r²SCAN+rVV10 run on rhombohedral CrTi₃S₈ [R3̄m, no. 166] finished: layer net moment = 2.36 μB per formula unit, layer thickness between outermost nuclei = 2.88 Å, layer strain when freed = -0.2 %, layer spacing in the crystal = 5.92 Å, shortest contact between layers = 3.63 Å
r²SCAN with HSE06 band edges run on MgZn2O3 [Imm2], Zn on Mg's site, in the growth that favours it most (remark: Its formation energy is below zero at every Fermi level, so either the crystal takes up this defect in bulk, or a competing phase that would limit it isn't listed) finished: formation energy with Fermi level at valence band top (charge 0) = -0.13 eV
r²SCAN with HSE06 band edges run on aragonite-type lead(II) carbonate, Bi incorporated on the Pb sublattice (Bi_Pb) (remark: further charges may be stable) finished: emission width at 300 K (hole capture at charge 0) = 0.78 eV
r2SCAN meta-GGA run on (101)-oriented tetragonal Bi₂Cu₂O₂TeSe surface [P4mm, no. 99], Te termination above O finished: work function = 4.38 eV